{"compound": "diamond cubic elemental silicon", "space_group": "Fd3̄m", "system": "Feᵢ–Ge_Si, charge +1, spin 3/2, about Cs symmetry, nucleus: Si with 3 Si at 2.35 Å and 1 Ge at 2.39 Å, 4.62 Å from the atom with the most spin", "method": "HSE06 hybrid DFT", "net spin on the atom (in its Voronoi cell) [electrons]": 0.006, "net s spin on the atom (in its PAW sphere) [electrons]": 0.001, "net p spin on the atom (in its PAW sphere) [electrons]": 0.003}